First-principles data

LAK gives hexagonal InYAl (space group P6$_{3}$/mmc) a calculated bandgap energy of 0.0 eV.
r2SCAN+D3(BJ) gives tetragonal YMnSi (space group P4/nmm) (using the LaMnSi cell parameters) an electronic density of states near the Fermi level (within about 0.2 eV) of 0.531 states/eV per atom, a spin polarization near the Fermi level of -72.47 % and a maximum local spin moment of 2.604 μB.